Computed values

VSnO2 (space group R-3m), (11-20) surface, 4.6 Å film by HSE06 hybrid DFT → calculated band gap 0.00 eV